[DD-PBE0 on HSE06 geometries] beta-gallium(III) oxide (space group C2/m, #12), vanadium-on-Ga substitution, charge 0, spin 1, on the Ga site with 6 O at a mean 2.00 Å, about Cs symmetry, nucleus: Ga with 4 O at 1.83 to 1.86 Å, 3.33 Å from the atom with the most spin, mean of 2 alike (remark: the isotropic part lacks core polarization): isotropic hf interaction constant a of ⁶⁹Ga = 18.9 MHz, ⁶⁹Ga anisotropic hyperfine parameter b (A∥ = a + 2b) = 1.00 MHz
[PBEsol on HSE06 geometries] hexagonal gallium(III) nitride, B_Ga-Mn_Ga, charge -1, spin 5/2, about C1 symmetry, nucleus: Ga with 4 N at 1.91 to 1.96 Å, 3.2 Å from the atom with the most spin (remark: the isotropic part lacks core polarization): isotropic hf interaction constant a of ⁶⁹Ga = 10.2 MHz, ⁶⁹Ga anisotropic hyperfine parameter b (A∥ = a + 2b) = 0.62 MHz
[PBEsol on HSE06 geometries] zinc-blende gallium(III) phosphide (space group F-43m, #216), N_P-V_Ga, charge -1, spin 1, about C3v symmetry, nucleus: Ga with 4 P at 2.36 to 2.37 Å, 4.64 Å from the atom with the most spin, mean of 3 alike (remark: the isotropic part lacks core polarization): isotropic hf interaction constant a of ⁶⁹Ga = -4.48 MHz, ⁶⁹Ga anisotropic hyperfine parameter b (A∥ = a + 2b) = -0.12 MHz
[DFT-HSE06] zinc-blende gallium(III) arsenide (space group F-43m, #216), Be_Ga-V_As, charge +1, spin 1/2, about Cs symmetry, nucleus: Ga with 3 As at 2.45 to 2.46 Å, with the most spin (remark: this charge is never the stable one; the isotropic part lacks core polarization): isotropic hf interaction constant a of ⁶⁹Ga = 898 MHz, ⁶⁹Ga anisotropic hyperfine parameter b (A∥ = a + 2b) = 72.6 MHz